We ran HSE06 ΔSCF on r2SCAN+rVV10 geometries on dimerized Ge(100) (2×1) fully covered by SH/H pairs, one per dimer, with the SH groups in line along one side of the row (remark: its lab check passed, but had no case like this; a 3p hole stands in for the 3d one) and found that its Ge 3d5/2 binding energy (interior line, about 6 Å deep, referenced to the vacuum level, calibrated to one measured line) is 34.25 eV.